Calculated properties

optB86b-vdW gives an antiparallel bilayer of HfS2 sliding from AbC AcB to AbC BaC stacking (under a vertical pressure of 8 GPa, sites lettered from the bottom, anions in capitals) (remark: not checked against measurements; sensitive to the choice of valence shells) an interlayer sliding barrier of 54.06 meV per unit cell, an activation energy per unit area for layer sliding of 4.783 meV/Å² and a maximum interfacial shear stress between the sliding layers of 1148 MPa.

optB88-vdW//r2SCAN+rVV10 predicts that the reaction GeCl4 → GeCl3* + Cl* on Si(100)-p(2×2) (bare surface, buckled dimers) (supercell area of 1.18 nm²) (remark: r2SCAN+rVV10 missed its lab check on barriers; a lower path may exist; a lower, reacted state exists) has a surface reaction barrier starting from the adsorbed state of 0.11 eV.

LAK with a full core hole on r2SCAN geometries gives an O atom (neighbours Ga at 1.79 Å (which has 4 O), In at 2.05 Å (5 O), Zn at 2.09 Å (5 O)) in InGaZnO4 (amorphous) (quenched sample no. 1, free of defects, convolved with a 1 eV broadening function, energies calibrated on the observed peak of ZnO) (remark: such values missed their lab check; a learned potential made the glass) an O K-edge onset energy (σ = 0.25 Mb) of 531.42 eV, a centre of gravity of the oxygen K-edge X-ray absorption spectrum over 528–548 eV of 538.58 eV, an energy position of peak 1 of 4 in the O K-edge X-ray absorption near-edge structure of 533.8 eV, an E_peak (O K-edge XAS, 2nd of 4 peaks) of 539.2 eV, an O K-edge XAS peak energy E_peak (3rd of 4) of 541.0 eV and a photon energy of the 4th of 4 absorption maxima at the oxygen K edge of 545.6 eV.

r2SCAN+rVV10 predicts that the reaction O-H* + MoOCl4 → O-MoOCl3* + HCl on model SiOCH: methylated a-SiO2, 2.8 Si-CH3 nm⁻², 1.4 OH nm⁻² (supercell area of 1.45 nm²) (remark: not checked against measurements; one patch of a glass that a learned potential made; the slab may have a lower form) has a reaction energy from the separated reactants to the adsorbed products of -0.50 eV, a ΔE_rxn (separated reactants → separated products) of -0.24 eV and a desorption energy of the gaseous by-product of 0.25 eV.